{"compound": "BaAl(BO3)(CO3)", "space_group": "R3c", "method": "GGA-PBE", "energy of formation [eV/atom]": -2.45}